gas-phase dissociative ionization e⁻ + RuCp(SiH3)(CO) → Ru(SiH3)(CO)⁺ (rearranged) + Cp + 2 e⁻ by PBE0-D3(BJ)//ωB97X-D3(BJ) (remark: not checked against measurements) -> thermochemical threshold at 0 K 11.33 eV
hexagonal La2O3, pair made of a vacancy on the La sublattice and a N dopant on an O site, charge +1, spin 1/2, on the O site with 4 La at a mean 2.39 Å, about C1 symmetry, nucleus: O with 1 N at 1.36 Å and 3 La at 2.59 to 2.67 Å, 1.36 Å from the atom with the most spin by hybrid DFT (HSE06) -> p-projected spin magnetization within the atom's PAW sphere 0.121 electrons